crystal  space group  system  functional  result
SrSc2SiO6  P-1  -  r2SCAN  cell volume per atom 13.9 Å³ per atom
CrTa₁₇N₉  Cm  element: N, hole: whole  r2SCAN, with a whole hole  cross-section σ at the first nitrogen K-edge NEXAFS peak with a full 1s hole 1.986 Mb
Ca₂LaYMg₂Ta₂O₁₂  P1  start: HSE06  GW (G0W0@HSE06)  calculated band gap 7.04 eV
ordered Li₂BaFeAlAs₂.₅P₀.₅  Pmm2  -  r2SCAN  density 4.50 g/cm3; E_coh 3.64 eV atom⁻¹